Simulation summary

NbSi2 (P6_222), Y diffusion via vacancies, replacing niobium, with a niobium-site vacancy as its partner by r²SCAN => Bader charge on Y at the saddle point 1.38 e, m_Y at the TS 0 μ_B, defect relaxation volume in the saddle-point configuration 16.5 Å³, d_min(Y-Si) at the TS 2.69 Å, d_min(Y-Nb) at the TS 3.21 Å
wurtzite GaN (P63mc), Cd on Ga's site next to F on N's site, charge 0, spin 1/2, about C1 symmetry, nucleus: N with 4 Ga at 1.93 to 1.95 Å, 1.94 Å from the atom with the most spin, the higher in isotropic coupling's size of 2 such by HSE06 (remark: this charge is never the stable one) => ¹⁴N principal hyperfine coupling constant (smallest in magnitude) 31.2 MHz, nitrogen-14 hyperfine interaction tensor eigenvalue with the middle absolute value 31.5 MHz, ¹⁴N HFC tensor principal value of greatest magnitude 41.6 MHz, core polarisation term of the ¹⁴N isotropic HFCC -2.82 MHz
zinc-blende GaP, P vacancy adjacent to a H interstitial, net charge +1, electron spin 1/2, roughly Cs local symmetry by r2SCAN on HSE06 geometries (remark: this charge is never the stable one) => total gallium spin population 0.62 electrons, total hydrogen spin population 0.11 electrons, total phosphorus spin population 0.27 electrons
Al(CH3CH(CH2)CH3)Cl2 adsorbed on Al-terminated D0₂₃-ZrAl3(110) by detailed balance with unit sticking on rev-vdW-DF2 (remark: this method missed its lab check on binding energies) => log10 of the desorption rate constant in s⁻¹ at 200 °C -3.7, log10 of the desorption rate constant in s⁻¹ at 300 °C 0.1, log10 of the desorption rate constant in s⁻¹ at 400 °C 2.7
bare β-Si3N4(0001), C atom (bonded to O and Co, and to N of the surface; one of 2 alike) of intact adsorbed CoCp(CO)2, coverage 0.67 per nm² by PBEsol ΔSCF on r2SCAN+rVV10 geometries (remark: not checked against measurements; the surface is metastable, as it has a lower form; less sure, as electrons probably drifted into a level that the hole pulls down) => core-level C 1s binding-energy shift (relative to C bonded to O and Co in gaseous CoCp(CO)2) -0.14 eV
amorphous InGaZnO_x (In/Ga/Zn molar ratio 3/2/1), In atom (bonded to 6 O at 2.11 to 2.37 Å), quenched, defect-free, sample ID 6 by LAK on r2SCAN geometries (remark: such values missed their lab check, which had only other elements; a learned potential made the glass) => ¹¹⁵In NMR quadrupolar coupling parameter C_Q 199 MHz
wurtzite AlN (P63mc), Zn on Al's site next to Zr on Al's site, charge -1, spin 1/2, about Cs symmetry, nucleus: Al with 4 N at 1.84 to 1.90 Å, 3.26 Å from the atom with the most spin, mean of 2 alike by r2SCAN on HSE06 geometries (remark: the isotropic part lacks core polarization) => isotropic ²⁷Al HFCC 15.6 MHz, axial part b of the aluminum-27 hyperfine interaction (A∥ = A_iso + 2b) 1.24 MHz
zinc-blende InP, Mg substitutional on In adjacent to an O substitutional on P, charge 0, C3v symmetry, local vibrational mode: the 3rd highest of 4, shared by the defect's Mg and O, in a phonon gap by PBEsol at r2SCAN's lattice (remark: its lab check passed, but had no case like this) => ω_harm (64-site cell, 1 k-point) 206 1/cm